Computed values

Compound, Symmetry, System, Functional, Remark, E_surf [J m-2]
orthorhombic Ca1 La2 Ni2(110) surface, Cmmm, 12.1 Å film, MACE-MPA-0 (machine-learned potential), -, 0.7
tetragonal Ni5 Pt4(100) surface, I4/mmm, 11.7 Å film, HSEsol, doubtful: it includes the strain energy of another functional's geometry, 1.9
W3Mo, I4/mmm, "(100) surface, 8.9 Å film", EAM (force field), -, 2.5
tetragonal Cu1 F3 Fr1(100) surface, I4/mcm, 13.3 Å film, r2SCAN, -, 0.2
Pd2NiTe6, C2/m, "(010) surface, 6.0 Å film", PBEsol, -, 0.6
rhombohedral Hg1 S2 Se1 Zn2(11-20) surface, R3m, 3.9 Å film, vdW-DF3-opt1, doubtful: it includes the strain energy of another functional's geometry, 0.3
tetragonal Ag8 Pd1(100) surface, I4/mmm, 8.6 Å film, HISS, doubtful: it includes the strain energy of another functional's geometry, 1.0
tetragonal Al1 Au1 Ta2(110) surface, P4mm, 10.1 Å film, r2SCAN, -, 2.0
PdAu2Al6, Immm, "(100) surface, 8.5 Å film", SG4, doubtful: it includes the strain energy of another functional's geometry, 1.5
hexagonal Ir3 Y2 Zr1(10-10) surface, P6₃/mmc, 14.6 Å film, LDA, doubtful: it includes the strain energy of another functional's geometry, 2.3
tetragonal Ag1 Ca1 Pd1 Si2(100) surface, I-4m2, 6.3 Å film, LDA, doubtful: it includes the strain energy of another functional's geometry, 1.4
tetragonal Au1 Pd1 Sn1(110) surface, I4mm, 15.0 Å film, r2SCAN+SOC, doubtful: it includes the strain energy of another functional's geometry, 0.5